Calculated properties

N$_3$TaZr$_2$ (Immm), on the lattice of Zr2VN3; MACE-MPA-0 (machine-learned potential) (remark: without LO-TO splitting); highest phonon wavenumber at q = 0 (without LO–TO splitting) 516 1/cm
Al$_2$PdPtZr$_2$ (P$\bar{6}$m2), on the lattice of Zr2PtPdGa2; r2SCAN; electronic density of states near the Fermi level (within about 0.2 eV) 0.676 states/eV per atom; intraband plasma frequency ω$_p$ (isotropic average) 5.019 eV; ab-plane unscreened plasma frequency 3.438 eV; ω$_p$ ∥ c 7.207 eV; direction-averaged ρλ 10.01 10⁻¹⁶ Ω m²; basal-plane resistivity scaling figure of merit (ρ$_{0λ}$) 21.68 10⁻¹⁶ Ω m²
Al4CO4 (Cmc21); r2SCAN; maximum first-shell C–neighbour separation r$_{max}$ 1.955 Å
VPt2 (Cmcm); r2SCAN; lowest zone-centre optic mode frequency (negative when imaginary) 65.10 1/cm
C$_2$Ga$_2$HfV$_3$ (P3m1); r2SCAN; electronic density of states near the Fermi level (within about 0.2 eV) 0.516 states/eV per atom
stannite-type copper zinc germanium selenide, -2% biaxial strain in the (001) plane; PBEsol (remark: without LO-TO splitting); highest phonon wavenumber at q = 0 (without LO–TO splitting) 267 1/cm
Ge$_2$HfTi$_2$V (P$\bar{4}$m2); vdW-DF3-opt2; E$_{form}$ -0.5 eV atom⁻¹
La5YAu4Ga2 (I4mm); PBEsol (remark: without LO-TO splitting); highest phonon wavenumber at q = 0 (without LO–TO splitting) 161 1/cm
CdAl2SeTe3 (P1), +3% uniaxial strain along [010]; PET-OMat-S (machine-learned potential); atomic volume 32 Å³/atom
Al$_2$Li (Fm$\bar{3}$m); HSE06; electronic density of states near the Fermi level (within about 0.2 eV) 0.314 states/eV per atom; average Fermi velocity 13.08 10⁵ m/s
CrNi$_2$ (Immm), on the lattice of MoNi2; PBEsol (remark: without LO-TO splitting); highest phonon wavenumber at q = 0 (without LO–TO splitting) 232 1/cm
BiInO$_4$ (Cmmm), -0.75% biaxial strain in the (001) plane; PBEsol (remark: without LO-TO splitting); highest phonon wavenumber at q = 0 (without LO–TO splitting) 664 1/cm